V4GaC2 (P63/mmc), (0001) surface
functional: r2SCAN
surface energy: 2.60 J/m^2

TaNiB₂ (No. 62)
functional: r2SCAN
computed Eg: 0.00 eV

NiAs-type PdSb
functional: r2SCAN
bulk modulus B: 115 GPa

CdPdTeO₆ (No. 163)
functional: r²SCAN+rVV10
volume per atom: 12.2 Å^3/atom